Simulation summary

Q: What does ωB97M-V//ωB97X-D3(BJ) give for the gas-phase dissociation SH(NMe2)⁺ → S(NMe2)⁺ + H (remark: not checked against measurements)?
A: The E_diss at 0 K is 2.85 eV.

Task: estimate the CCSD(T)//ωB97X-D3(BJ) result for SiF2Cl → SiF2 + Cl (gas phase) (remark: not checked against measurements).
Answer: ΔE_diss(0 K) 2.58 eV

Q: What does RPBE//r2SCAN+rVV10 give for the reaction Cl* + H* → HCl(g) (recombinative desorption) at two top atoms that surface each other across a trough (Ga-Cl and N-H) on otherwise clean (10-10)-oriented GaN surface (1.32 nm² cell) (remark: not checked against measurements)?
A: The ΔE_rxn (separated products) is 2.23 eV.

Task: estimate the PBEsol result for oxygen atoms inserted at random interstitial positions in Mo in Im-3m, No. 229 (12.0 per 100 lattice sites).
Answer: minimum interatomic distance r_min for O-O pairs 2.37 angstrom, minimum O–Mo nearest-neighbor distance 1.94 angstrom and minimum interatomic distance r_min for Mo-Mo pairs 2.35 angstrom

Task: estimate the ωB97M-V/SMD//B3LYP-D4 with no outer waters result for the aqueous conversion of [Ni(H3SiO4)(OH)(H2O)4] (octahedral, triplet, ligand bound by 1 O, protonated at O ×3) to [Ni(H3SiO4)(OH)(H2O)3] (square pyramidal, triplet, ligand bound by 1 O, protonated at O ×3) (balanced by liquid water; ligand, in any protonation state: silicate) (remark: not checked against measurements).
Answer: ΔG°(25 °C) 20.1 kJ mol⁻¹

Q: What does HSE06 on r2SCAN geometries give for an O atom (bonded to 2 In and 1 Zn; 2.68 Å from the defect) at interstitial H (charge -1; as a hydroxyl; nearest metals In at 2.6 Å, Zn at 2.6 Å, In at 2.7 Å, Zn at 2.7 Å and In at 2.8 Å) in a-In–Ga–Zn–O with cation ratio In:Ga:Zn = 5:1:6 (remark: such values missed their lab check; a learned potential made the glass; the structure isn't a minimum in HSE06; it may ionize in a larger cell; metals trap two of the electrons, and in HSE06 such forms are almost never as stable as charge +1)?
A: The ¹⁷O quadrupole coupling constant (C_Q) is 5.31 MHz.

Task: estimate the r2SCAN ΔSCF on r2SCAN+rVV10 geometries result for a C atom (in C3H7Si; bonded to 3 H and C) of reacted Si(nPr)Cl3 (split into C3H7Si (on W) and 3 × Cl (on W)) on adsorbate-free W(110) (coverage 0.88 per nm²) (remark: its lab check passed, but had no case like this; other products may be lower; a charge-transfer final state, so the main line may lie higher).
Answer: C 1s binding energy (referenced to the Fermi level, calibrated to one measured line) 284.51 eV

Task: estimate the r2SCAN result for the complex formed by a B dopant on a Si site and a missing C atom (B_Si–v_C) in 4H-SiC (4H polytype, charge -1, C1 symmetry, local vibrational mode: the 2nd highest of 2, mostly of atoms other than the defect's B, in a phonon gap) (remark: its lab check passed, but had no case like this).
Answer: Δω_harm (¹¹B→¹⁰B at defect B) 1.4 cm-1

Task: estimate the ωB97M-V//r2SCAN+rVV10 with a CCSD(T) cluster correction result for the etch step (*Si)2SiCl2 + Cl2(g) → (*Si)SiCl3 + *SiCl (Cl2 breaking the Si-Si back bond; once the site has reacted with 1 Cl2) on Si(100)-(2×1):Cl with one Cl on each dimer atom (1.18 nm² cell) (remark: r2SCAN+rVV10 missed its lab check on barriers; a lower path may exist; includes the strain of a crowded layer).
Answer: intrinsic barrier from the adsorbed state 0.73 eV, E_TS − E_separated reactants 0.52 eV, activation barrier in the reverse direction 3.27 eV and effective activation energy E_a,eff (largest uphill climb from any state to a later one) 0.73 eV

Q: What does RPBE-D3//r2SCAN+rVV10 give for CO2 adsorbed on hydroxylated wurtzite ZnO(10-10), with 3.0 terminal OH, 3.0 bridging OH and 3.0 H2O per nm² (coverage 0.75 per nm², reacted: CHO3 (with OH from the surface, on Zn)) (remark: not checked against measurements; other products may be lower)?
A: The reactive chemisorption energy, gas-phase reference (negative = exothermic) is -0.17 eV.

Q: What does transition-state theory with Eckart tunneling on r2SCAN-D4//ωB97X-D3(BJ) give for MoO2Cl2 + CH3OH → MoO(CH3O)(OH)Cl2 (addition, gas phase) (remark: not checked against measurements; may be far slower at low pressure)?
A: The log10 k at 100 °C (high-pressure limit, k in cm³ molecule⁻¹ s⁻¹) is -20.6, the log10 k at 200 °C (high-pressure limit, k in cm³ molecule⁻¹ s⁻¹) is -19.4, the log10 k at 300 °C (high-pressure limit, k in cm³ molecule⁻¹ s⁻¹) is -18.6 and the log10 k at 400 °C (high-pressure limit, k in cm³ molecule⁻¹ s⁻¹) is -17.9.

Task: estimate the r2SCAN result for an O atom (bonded to 4 In; 2.88 Å from the defect) at an O vacancy (charge 0; the missing O was bonded to 2 In and 2 Zn; nearest metals Zn at 1.7 Å, In at 2.0 Å, In at 2.1 Å, Zn at 2.4 Å and In at 3.2 Å) in a-In–Ga–Zn–O with cation ratio In:Ga:Zn = 1:1:2 (remark: not checked against measurements; a learned potential made the glass; with the core hole its sign may differ).
Answer: initial-state O 1s core-level shift (CLS) from the mean O binding energy in the defect-free film -0.34 eV and change in the atom's initial-state O 1s binding energy on introducing the defect -0.01 eV

Q: What does optB86b-vdW give for a vertical stack of monolayer GaS (top) and polar monolayer CuInP2S6 (bottom) (√3×√3 on 1×1 cells, rotated by 30°, the polar layer strained to fit, the polar layer's dipole towards GaS, which lies on its side with the Cu) (remark: not checked against measurements)?
A: The interlayer binding energy E_b is 20.52 meV/Å², the interlayer distance between facing atomic planes is 3.120 angstrom and the electrostatic potential offset of the upper vacuum from the lower vacuum is 0.487 V.

Task: estimate the B3LYP-D4/C-PCM with no outer waters result for aqueous [Cu(C3H4N2)(H2O)5]²⁺ (octahedral, doublet, ligand bound by 1 ring N, protonated at ring N; ligand, in any protonation state: pyrazole).
Answer: highest harmonic vibrational frequency 3842 cm-1

Q: What does r2SCAN on r2SCAN+rVV10 geometries give for an N atom (in C4H12NOSi; bonded to 2 C and Si; accepting an H bond from O) of the adsorbed product of the step O-SiMe2(NMe2)* + N2O → O-SiMe(NMe2)(OMe)* + N2 (earlier: SiMe2(NMe2)2 binds at O-H and loses NMe2 as HNMe2) on α-cristobalite SiO2 (101) with silanol number α_OH = 4.9 nm⁻² (single silanols) (coverage 0.61 per nm²) (remark: the product may have lower forms)?
A: The ground-state q_Bader(N) is -1.54 e, the N Bader charge (core-hole state, incl. hole charge) is -1.32 e and the Bader electrons gained by the adsorbate upon core-hole creation (overestimates the charge transfer) is 0.12.

Q: What does r2SCAN give for interstitial B (B_i) in TiN in Fm-3m, No. 225 (another low site, B next to 4 N, 1.84 Å from the nearest ideal N site)?
A: The Bader charge on B is 1.94 e and the QTAIM atomic basin volume of B is 1.9 Å^3.